Within r²SCAN+U, FeP2O7 in P21/m is found to have an electronic DOS at the Fermi energy of 0.37 per eV per atom.
Within DFT-r2SCAN, Hf₈Ti₂FeSb₅ in I422 is found to have an electronic DOS at the Fermi energy of 0.66 per eV per atom.
Li15Pd4 in I-43d was studied in DFT-r2SCAN, where its electronic DOS at the Fermi energy equals 0.28 per eV per atom.
Within r²SCAN+rVV10, LaY₂Te₄ in Cmcm is found to have an electronic DOS at the Fermi energy of 0.40 per eV per atom.
Within DFT-r2SCAN, UMoB₄ in Pbam is found to have an electronic DOS at the Fermi energy of 0.45 per eV per atom.
Within DFT-r2SCAN, Ti4Al in Imma is found to have an electronic DOS at the Fermi energy of 0.64 per eV per atom.
Within DFT-r2SCAN, CaMo₁₃P₉ in P6̄m2 is found to have an electronic DOS at the Fermi energy of 0.53 per eV per atom.
Within DFT-r2SCAN, PrRuSn in Pnma is found to have an electronic DOS at the Fermi energy of 0.58 per eV per atom.
Sr₂MnPtO₆ in I4/m was studied in r²SCAN+U, where its electronic DOS at the Fermi energy equals 0.29 per eV per atom.
Within DFT-r2SCAN, Ta₂V₂AuC₃ in P6₃/mmc is found to have an electronic DOS at the Fermi energy of 0.63 per eV per atom.
Within DFT-r2SCAN, Mg₅Zn in Cm is found to have an electronic DOS at the Fermi energy of 0.33 per eV per atom.
Sr₂IrGa₇ in P4̄m2 was studied in DFT-r2SCAN, where its electronic DOS at the Fermi energy equals 0.42 per eV per atom.
Within DFT-r2SCAN, AgPdSnS₄ in Imma is found to have an electronic DOS at the Fermi energy of 0.26 per eV per atom.
Within DFT-r2SCAN, Co₄RhPt₃ in C2/m is found to have an electronic DOS at the Fermi energy of 0.68 per eV per atom.
Within DFT-r2SCAN, SrMgAu2Al2 in P-3m1 is found to have an electronic DOS at the Fermi energy of 0.29 per eV per atom.
FeNi₁₂Si₃ in P4/mmm was studied in DFT-r2SCAN, where its electronic DOS at the Fermi energy equals 0.51 per eV per atom.
Sr₂CaAg₄Zn₃ in P4̄m2 was studied in DFT-r2SCAN, where its electronic DOS at the Fermi energy equals 0.52 per eV per atom.
Within DFT-r2SCAN, LaRhSi₂ in R3̄m is found to have an electronic DOS at the Fermi energy of 0.40 per eV per atom.
Within r²SCAN+rVV10, NiCrTe₂ in P2₁/c is found to have an electronic DOS at the Fermi energy of 0.28 per eV per atom.
FeRuRh₃ in P2₁/m was studied in DFT-r2SCAN, where its electronic DOS at the Fermi energy equals 0.92 per eV per atom.
WSb₂S in C2/m was studied in DFT-r2SCAN, where its electronic DOS at the Fermi energy equals 0.15 per eV per atom.
Within DFT-r2SCAN, MnFe₅Ge₃ in P3̄1m is found to have an electronic DOS at the Fermi energy of 0.60 per eV per atom.
Y₆Zn₅Sn in Immm was studied in DFT-r2SCAN, where its electronic DOS at the Fermi energy equals 0.78 per eV per atom.
MgZrSn in P4/nmm was studied in DFT-r2SCAN, where its electronic DOS at the Fermi energy equals 0.42 per eV per atom.
Within r²SCAN+rVV10, TaV₃Te₈ in R3̄m is found to have an electronic DOS at the Fermi energy of 0.51 per eV per atom.
Within DFT-r2SCAN, Y₆C₄Te in Cmcm is found to have an electronic DOS at the Fermi energy of 0.22 per eV per atom.
Mg₂Ni₃Ge₂ in Pmma was studied in DFT-r2SCAN, where its electronic DOS at the Fermi energy equals 0.41 per eV per atom.
Within DFT-r2SCAN, Pt₂AgGa₂ in P4/mbm is found to have an electronic DOS at the Fermi energy of 0.21 per eV per atom.
Y₂Ni₂In in Cmmm was studied in DFT-r2SCAN, where its electronic DOS at the Fermi energy equals 0.53 per eV per atom.
Hf₃NbAl₂ in P3̄m1 was studied in DFT-r2SCAN, where its electronic DOS at the Fermi energy equals 0.82 per eV per atom.
Y₅In₃Al in P6₃/mcm was studied in DFT-r2SCAN, where its electronic DOS at the Fermi energy equals 0.60 per eV per atom.
Within DFT-r2SCAN, Sc₆PdCu₅ in Cmmm is found to have an electronic DOS at the Fermi energy of 0.63 per eV per atom.